Calculations on SnBeAg2Se4 (I-42m, tetragonal) (temperature: 100, grain: 2) with r²SCAN+rVV10 yield a lattice contribution to the thermal conductivity at 100 K, maximized over direction (Boltzmann equation, r2SCAN functional) of 3.52 W/m·K, a mean κ_lat at 100 K with no phonon–isotope scattering (r2SCAN phonon BTE) of 3.17 W/m·K, a 4ph scattering rate Γ_4ph normalised by the total rate for heat-carrying modes at 100 K (BTE with r2SCAN force constants) of 12.0 %, a κ-weighted median phonon MFP (r2SCAN, BTE, 100 K) of 30.8 nm, a BTE-calculated LTC along the a axis at 100 K using r2SCAN of 3.52 W/m·K and a component of the lattice thermal conductivity tensor along b at 100 K (DFT-r2SCAN, BTE) of 3.52 W/m·K.
With r²SCAN, we obtain for Ag2SnTe2Se (Cmc21) (temperature: 100) a lattice contribution to the thermal conductivity at 100 K, maximized over direction (Boltzmann equation, r2SCAN functional) of 2.52 W/m·K, a mean κ_lat at 100 K with no phonon–isotope scattering (r2SCAN phonon BTE) of 2.28 W/m·K, a 4ph scattering rate Γ_4ph normalised by the total rate for heat-carrying modes at 100 K (BTE with r2SCAN force constants) of 17.6 %, a κ-weighted median phonon MFP (r2SCAN, BTE, 100 K) of 201.0 nm, a BTE-calculated LTC along the a axis at 100 K using r2SCAN of 2.14 W/m·K and a component of the lattice thermal conductivity tensor along b at 100 K (DFT-r2SCAN, BTE) of 2.12 W/m·K.